First-principles data

When a C atom (bonded to H, O and 2 C) of intact adsorbed iPrOH on fluorine-passivated anatase TiO2(101), 5.2 terminal + 5.2 bridging F per nm² (adsorbed at an areal density of 0.86/nm²) is calculated with r2SCAN+rVV10, the bond length C-H is 1.09 Å, the bond length C-O is 1.48 Å, the bond length C-C is 1.51 Å and the height above the adsorbate-free surface's top heavy atom is 1.2 Å. When a C atom (bonded to 3 H and In; one of 2 alike) of intact adsorbed InMe3 on clean monoclinic HfO2(001) slab (adsorbed at an areal density of 0.95/nm²) is calculated with r2SCAN+rVV10 (remark: the surface is metastable, as it has a lower form), the bond length C-H is 1.09 Å, the bond length C-In is 2.15 Å and the height above the adsorbate-free surface's top heavy atom is 2.8 Å.